First-principles data

1. ordered Mg0.5Zn0.5O (Pmc2_1, No. 26), Si_O, ordered alloy, lattice site 2a, coordination shell Mg ×2, Zn ×2 at avg. 1.98 Å: DD-RSH-CAM (remark: this charge state isn't settled) Si–O nearest-neighbour bond length for charge +6 1.63 angstrom, Δr(Si) from the lattice site, q = +6 1.82 angstrom, Si–O nearest-neighbour bond length for charge +5 1.63 angstrom, Δr(Si) from the lattice site, q = +5 1.82 angstrom, Si–O nearest-neighbour bond length for charge +4 1.66 angstrom, Δr(Si) from the lattice site, q = +4 1.94 angstrom
2. rhombohedral BaTiO3 (R3m), Si on Ba's site: r²SCAN Si–O nearest-neighbour bond length for charge +2 1.65 angstrom, Δr(Si) from the lattice site, q = +2 1.34 angstrom, Si–O nearest-neighbour bond length for charge 0 1.82 angstrom, Δr(Si) from the lattice site, q = 0 1.03 angstrom